When Cd5HgSe4Te2 (P3m1) (+3% uniaxial strain along [11-20]) is calculated with Stillinger-Weber (force field), the atomic volume is 30 A^3/atom. When TiZr$_{2}$N$_{3}$ (Immm) is calculated with DFT-r2SCAN, the mean density of states in a window of roughly ±0.2 eV centred on E$_{F}$ is 0.397 states/eV per atom, the direction-averaged ω$_{p}$ is 7.544 eV and the mean ρ$_{0}$ × λ over crystal directions is 7.057 10⁻¹⁶ Ω m².